{"formula": "4H-carborundum", "case": "Mg_Si–P_Si complex, global-minimum configuration found for each charge state", "xc": "DD-r2SCAN", "remark": "not checked against measurements", "lowest principal elastic dipole moment at charge -1 and EF = Ev (positive sign: defect expands the lattice) [eV]": 5.6, "middle eigenvalue of the elastic dipole tensor, charge state -1, EF at the valence band maximum (positive for lattice expansion) [eV]": 7.9, "elastic dipole tensor, max. principal value (q = -1, EF at VBM, > 0 for expansion) [eV]": 8.2}
{"formula": "GaN (gallium(III) nitride)", "case": "Ca_Ga–Fe_Ga complex, global-minimum configuration found for each charge state", "xc": "DD-r2SCAN", "remark": "not checked against measurements", "lowest principal elastic dipole moment at charge -1 and EF = Ev (positive sign: defect expands the lattice) [eV]": 14.2, "middle eigenvalue of the elastic dipole tensor, charge state -1, EF at the valence band maximum (positive for lattice expansion) [eV]": 16.4, "elastic dipole tensor, max. principal value (q = -1, EF at VBM, > 0 for expansion) [eV]": 16.8}
{"formula": "alpha-aluminium oxide", "sg": "R-3c", "case": "C_Al–Mg_Al complex, global-minimum configuration found for each charge state", "xc": "r²SCAN", "remark": "the supercell may bias an open shell's anisotropy; not checked against measurements", "lowest principal elastic dipole moment at charge +1 and EF = Ev (positive sign: defect expands the lattice) [eV]": 1.3, "middle eigenvalue of the elastic dipole tensor, charge state +1, EF at the valence band maximum (positive for lattice expansion) [eV]": 5.7, "elastic dipole tensor, max. principal value (q = +1, EF at VBM, > 0 for expansion) [eV]": 23.4}
{"formula": "monoclinic hafnium dioxide", "case": "Sn_Hf–Nᵢ complex, global-minimum configuration found for each charge state", "xc": "r²SCAN", "remark": "not checked against measurements", "lowest principal elastic dipole moment at charge -3 and EF = Ev (positive sign: defect expands the lattice) [eV]": -1.2, "middle eigenvalue of the elastic dipole tensor, charge state -3, EF at the valence band maximum (positive for lattice expansion) [eV]": 7.8, "elastic dipole tensor, max. principal value (q = -3, EF at VBM, > 0 for expansion) [eV]": 22.4}
{"formula": "α-titanium", "case": "Ta_Ti–Va_Ti complex, in the energetically most favorable arrangement on its migration route", "xc": "RPBE", "remark": "a rival form or path lies close; the same calculation in PBEsol missed its lab check", "algebraically smallest eigenvalue of Pij, the elastic dipole tensor (positive if the crystal expands) [eV]": -4.5, "intermediate principal elastic dipole component (sign convention: positive = expansive) [eV]": -4.0, "largest eigenvalue of the defect force-dipole tensor (positive when the defect expands the lattice) [eV]": -3.0}
{"formula": "GaSb (gallium(III) antimonide)", "case": "Si_Sb–Hᵢ complex, global-minimum configuration found for each charge state", "xc": "HSE", "remark": "not checked against measurements", "algebraically smallest eigenvalue of Pij, the elastic dipole tensor, in the 0 charge state (positive if the crystal expands) [eV]": -1.7, "intermediate eigenvalue of the elastic dipole tensor in charge state 0 (positive for lattice expansion) [eV]": -1.7, "largest eigenvalue of the defect force-dipole tensor at charge 0 (positive when the defect expands the lattice) [eV]": 1.3}
{"formula": "diamond (carbon)", "case": "Al_C–S_C complex, global-minimum configuration found for each charge state", "xc": "HSE", "lowest principal elastic dipole moment at charge -1 and EF = Ev (positive sign: defect expands the lattice) [eV]": 32.5, "middle eigenvalue of the elastic dipole tensor, charge state -1, EF at the valence band maximum (positive for lattice expansion) [eV]": 36.6, "elastic dipole tensor, max. principal value (q = -1, EF at VBM, > 0 for expansion) [eV]": 95.9}
{"formula": "tetragonal ZrSiO₄ (zirconium orthosilicate)", "sg": "I4₁/amd", "case": "Al_Si–Va_O complex, global-minimum configuration found for each charge state", "xc": "HSE", "remark": "not checked against measurements", "lowest principal elastic dipole moment at charge +1 and EF = Ev (positive sign: defect expands the lattice) [eV]": -2.6, "middle eigenvalue of the elastic dipole tensor, charge state +1, EF at the valence band maximum (positive for lattice expansion) [eV]": 3.8, "elastic dipole tensor, max. principal value (q = +1, EF at VBM, > 0 for expansion) [eV]": 14.1}
{"formula": "cubic boron monoarsenide", "case": "Bi_B, global-minimum configuration found for each charge state", "xc": "HSE", "remark": "not checked against measurements", "algebraically smallest eigenvalue of Pij, the elastic dipole tensor, in the 0 charge state (positive if the crystal expands) [eV]": 22.9, "intermediate eigenvalue of the elastic dipole tensor in charge state 0 (positive for lattice expansion) [eV]": 22.9, "largest eigenvalue of the defect force-dipole tensor at charge 0 (positive when the defect expands the lattice) [eV]": 30.4}
{"formula": "cubic Y2O3", "sg": "Ia-3", "case": "Al on Y's site next to interstitial O, in its lowest form at each charge", "xc": "r²SCAN", "remark": "not checked against measurements", "lowest principal elastic dipole moment at charge +2 and EF = Ev (positive sign: defect expands the lattice) [eV]": -9.2, "middle eigenvalue of the elastic dipole tensor, charge state +2, EF at the valence band maximum (positive for lattice expansion) [eV]": -5.1, "elastic dipole tensor, max. principal value (q = +2, EF at VBM, > 0 for expansion) [eV]": 3.9}
{"formula": "wurtzite ZnO", "sg": "P63mc", "case": "Al on Zn's site next to Cu on Zn's site, in its lowest form at each charge", "xc": "HSE", "remark": "not checked against measurements", "algebraically smallest eigenvalue of Pij, the elastic dipole tensor, in the 0 charge state (positive if the crystal expands) [eV]": -2.8, "intermediate eigenvalue of the elastic dipole tensor in charge state 0 (positive for lattice expansion) [eV]": -1.5, "largest eigenvalue of the defect force-dipole tensor at charge 0 (positive when the defect expands the lattice) [eV]": -0.7}
{"formula": "β-gallia", "sg": "C2/m", "case": "Zn_Ga–Hᵢ complex, global-minimum configuration found for each charge state", "xc": "r²SCAN", "remark": "not checked against measurements", "algebraically smallest eigenvalue of Pij, the elastic dipole tensor, in the 0 charge state (positive if the crystal expands) [eV]": 4.1, "intermediate eigenvalue of the elastic dipole tensor in charge state 0 (positive for lattice expansion) [eV]": 5.1, "largest eigenvalue of the defect force-dipole tensor at charge 0 (positive when the defect expands the lattice) [eV]": 7.2}
{"formula": "wurtzite beryllia", "case": "Pdᵢ, in the energetically most favorable arrangement on its migration route", "xc": "HSE", "remark": "not checked against measurements", "algebraically smallest eigenvalue of Pij, the elastic dipole tensor, in the 0 charge state (positive if the crystal expands) [eV]": 25.0, "intermediate eigenvalue of the elastic dipole tensor in charge state 0 (positive for lattice expansion) [eV]": 31.5, "largest eigenvalue of the defect force-dipole tensor at charge 0 (positive when the defect expands the lattice) [eV]": 39.9}
{"formula": "AlAs (aluminium arsenide)", "case": "C_As–Si_Al complex, global-minimum configuration found for each charge state", "xc": "r²SCAN", "remark": "not checked against measurements", "algebraically smallest eigenvalue of Pij, the elastic dipole tensor, in the 0 charge state (positive if the crystal expands) [eV]": -17.3, "intermediate eigenvalue of the elastic dipole tensor in charge state 0 (positive for lattice expansion) [eV]": -15.8, "largest eigenvalue of the defect force-dipole tensor at charge 0 (positive when the defect expands the lattice) [eV]": -15.8}
{"formula": "tetragonal rutile stannic oxide", "case": "Al_Sn–Nb_Sn complex, global-minimum configuration found for each charge state", "xc": "HSE", "remark": "the supercell may bias an open shell's anisotropy; not checked against measurements", "lowest principal elastic dipole moment at charge +1 and EF = Ev (positive sign: defect expands the lattice) [eV]": -17.0, "middle eigenvalue of the elastic dipole tensor, charge state +1, EF at the valence band maximum (positive for lattice expansion) [eV]": -16.7, "elastic dipole tensor, max. principal value (q = +1, EF at VBM, > 0 for expansion) [eV]": -3.3}
{"formula": "bixbyite indium sesquioxide", "case": "C_O–W_In complex, global-minimum configuration found for each charge state", "xc": "DD-r2SCAN", "remark": "not checked against measurements", "lowest principal elastic dipole moment at charge +1 and EF = Ev (positive sign: defect expands the lattice) [eV]": -2.5, "middle eigenvalue of the elastic dipole tensor, charge state +1, EF at the valence band maximum (positive for lattice expansion) [eV]": -1.7, "elastic dipole tensor, max. principal value (q = +1, EF at VBM, > 0 for expansion) [eV]": 0.6}
{"formula": "AlN (aluminium nitride)", "case": "Ca_Al–Ca_Al complex, global-minimum configuration found for each charge state", "xc": "HSE", "remark": "not checked against measurements", "algebraically smallest eigenvalue of Pij, the elastic dipole tensor, in the 0 charge state (positive if the crystal expands) [eV]": 24.4, "intermediate eigenvalue of the elastic dipole tensor in charge state 0 (positive for lattice expansion) [eV]": 35.4, "largest eigenvalue of the defect force-dipole tensor at charge 0 (positive when the defect expands the lattice) [eV]": 36.9}
{"formula": "Ge (germanium)", "case": "P_Ge–S_Ge complex, global-minimum configuration found for each charge state", "xc": "HSE", "lowest principal elastic dipole moment at charge +1 and EF = Ev (positive sign: defect expands the lattice) [eV]": -5.8, "middle eigenvalue of the elastic dipole tensor, charge state +1, EF at the valence band maximum (positive for lattice expansion) [eV]": -5.8, "elastic dipole tensor, max. principal value (q = +1, EF at VBM, > 0 for expansion) [eV]": 12.2}
{"formula": "CuAu-type GaInAs₂", "case": "Si_In–Va_In complex, alloy with ordered site occupancies, energetically preferred defect structure taken separately for each charge", "xc": "r²SCAN", "remark": "the spin is unsure; not checked against measurements", "algebraically smallest eigenvalue of Pij, the elastic dipole tensor, in the 0 charge state (positive if the crystal expands) [eV]": -18.7, "intermediate eigenvalue of the elastic dipole tensor in charge state 0 (positive for lattice expansion) [eV]": -15.3, "largest eigenvalue of the defect force-dipole tensor at charge 0 (positive when the defect expands the lattice) [eV]": -10.7}
{"formula": "rhombohedral lanthanum aluminum oxide", "sg": "R-3c", "case": "Caᵢ, in the energetically most favorable arrangement on its migration route", "xc": "r²SCAN", "remark": "rough, as the host's stress is far from linear; a rival form or path lies close; not checked against measurements", "lowest principal elastic dipole moment at charge +2 and EF = Ev (positive sign: defect expands the lattice) [eV]": 22.3, "middle eigenvalue of the elastic dipole tensor, charge state +2, EF at the valence band maximum (positive for lattice expansion) [eV]": 26.9, "elastic dipole tensor, max. principal value (q = +2, EF at VBM, > 0 for expansion) [eV]": 45.4}
{"formula": "cubic Sc2O3", "sg": "Ia-3", "case": "Sn on Sc's site next to a vacancy of Sc, in the lowest form on its migration path", "xc": "r²SCAN", "remark": "a rival form or path lies close; not checked against measurements", "lowest principal elastic dipole moment at charge -2 and EF = Ev (positive sign: defect expands the lattice) [eV]": 5.9, "middle eigenvalue of the elastic dipole tensor, charge state -2, EF at the valence band maximum (positive for lattice expansion) [eV]": 6.3, "elastic dipole tensor, max. principal value (q = -2, EF at VBM, > 0 for expansion) [eV]": 14.5}
{"formula": "α-quartz silicon dioxide", "case": "P_Si–Zr_Si complex, global-minimum configuration found for each charge state", "xc": "DD-r2SCAN", "remark": "not checked against measurements", "lowest principal elastic dipole moment at charge +1 and EF = Ev (positive sign: defect expands the lattice) [eV]": -4.1, "middle eigenvalue of the elastic dipole tensor, charge state +1, EF at the valence band maximum (positive for lattice expansion) [eV]": 3.3, "elastic dipole tensor, max. principal value (q = +1, EF at VBM, > 0 for expansion) [eV]": 9.7}
{"formula": "cubic zinc(II) sulfide", "case": "Na_Zn–Na_Zn complex, global-minimum configuration found for each charge state", "xc": "HSE", "remark": "the pair may not be bound; not checked against measurements", "lowest principal elastic dipole moment at charge -2 and EF = Ev (positive sign: defect expands the lattice) [eV]": 10.1, "middle eigenvalue of the elastic dipole tensor, charge state -2, EF at the valence band maximum (positive for lattice expansion) [eV]": 12.3, "elastic dipole tensor, max. principal value (q = -2, EF at VBM, > 0 for expansion) [eV]": 12.4}
{"formula": "sinoite (disilicon dinitride oxide)", "case": "Pdᵢ, in the energetically most favorable arrangement on its migration route", "xc": "GGA-PBEsol", "remark": "a rival form or path lies close; the supercell may bias an open shell's anisotropy; not checked against measurements", "lowest principal elastic dipole moment at charge +1 and EF = Ev (positive sign: defect expands the lattice) [eV]": -4.6, "middle eigenvalue of the elastic dipole tensor, charge state +1, EF at the valence band maximum (positive for lattice expansion) [eV]": -0.9, "elastic dipole tensor, max. principal value (q = +1, EF at VBM, > 0 for expansion) [eV]": 1.3}
{"formula": "Si (elemental silicon)", "case": "Bi_Si–Nᵢ complex, global-minimum configuration found for each charge state", "xc": "DD-r2SCAN", "lowest principal elastic dipole moment at charge +1 and EF = Ev (positive sign: defect expands the lattice) [eV]": 6.1, "middle eigenvalue of the elastic dipole tensor, charge state +1, EF at the valence band maximum (positive for lattice expansion) [eV]": 13.1, "elastic dipole tensor, max. principal value (q = +1, EF at VBM, > 0 for expansion) [eV]": 22.1}
{"formula": "zinc-blende GaAs", "sg": "F-43m", "case": "Cu on Ga's site next to Sn on Ga's site, in its lowest form at each charge", "xc": "DD-r2SCAN", "lowest principal elastic dipole moment at charge -1 and EF = Ev (positive sign: defect expands the lattice) [eV]": 2.7, "middle eigenvalue of the elastic dipole tensor, charge state -1, EF at the valence band maximum (positive for lattice expansion) [eV]": 2.8, "elastic dipole tensor, max. principal value (q = -1, EF at VBM, > 0 for expansion) [eV]": 3.1}
{"formula": "CaF2", "sg": "Fm-3m", "case": "interstitial Al, in the lowest form on its migration path", "xc": "r²SCAN", "remark": "a rival form or path lies close; not checked against measurements", "lowest principal elastic dipole moment at charge +1 and EF = Ev (positive sign: defect expands the lattice) [eV]": 11.3, "middle eigenvalue of the elastic dipole tensor, charge state +1, EF at the valence band maximum (positive for lattice expansion) [eV]": 11.3, "elastic dipole tensor, max. principal value (q = +1, EF at VBM, > 0 for expansion) [eV]": 16.6}
{"formula": "ZnTe", "sg": "F-43m", "case": "Bi on Zn's site, in its lowest form at each charge", "xc": "r²SCAN", "remark": "not checked against measurements", "algebraically smallest eigenvalue of Pij, the elastic dipole tensor, in the 0 charge state (positive if the crystal expands) [eV]": 6.8, "intermediate eigenvalue of the elastic dipole tensor in charge state 0 (positive for lattice expansion) [eV]": 9.8, "largest eigenvalue of the defect force-dipole tensor at charge 0 (positive when the defect expands the lattice) [eV]": 9.8}
{"formula": "MgO (magnesia)", "case": "Al_Mg–B_Mg complex, global-minimum configuration found for each charge state", "xc": "DD-r2SCAN", "remark": "not checked against measurements", "lowest principal elastic dipole moment at charge +2 and EF = Ev (positive sign: defect expands the lattice) [eV]": -4.4, "middle eigenvalue of the elastic dipole tensor, charge state +2, EF at the valence band maximum (positive for lattice expansion) [eV]": -1.7, "elastic dipole tensor, max. principal value (q = +2, EF at VBM, > 0 for expansion) [eV]": 4.3}